Sr₂MgWO₆ (strontium magnesium tungstate) [P1̄, triclinic]
functional: WC
remark: doubtful: it includes the strain energy of another functional's geometry
E_f: -2.84 eV per atom

Mo2RhAl9 [P312]
functional: AM05
E_f: -0.29 eV per atom

Ag2UO4 [I4/mmm]
functional: HSE06
E_f: -1.87 eV per atom

NbNi₃ [Pm3̄m, cubic]
functional: AM05
E_f: -0.14 eV per atom
experiment: NbNi3 (δ): formation enthalpy = -130 kJ/mol

Au₈TaZr [Cmmm, orthorhombic]
functional: SOGGA
E_f: -0.16 eV per atom

HfSSe [C2/m]
functional: optPBE-vdW
E_f: -1.56 eV per atom

CdGa₄Sb₄Se [R3m, rhombohedral]
functional: PBEsol
E_f: -0.20 eV per atom

LiHSe (lithium hydroselenide) [Ama2, orthorhombic]
functional: PET-OMAD-S (machine-learned potential)
remark: doubtful: it relaxed to a cell whose proportions differ from the given one's by over 8%
E_f: -0.64 eV per atom